Computed values

r2SCAN run on CaZr₂ON₂ (I4/mmm, no. 139) finished: average volume per atom = 12.5 Å³ per atom
r2SCAN+rVV10 run on CaLa₄Si₃O₁₃ (P3̄, no. 147) finished: average volume per atom = 13.6 Å³ per atom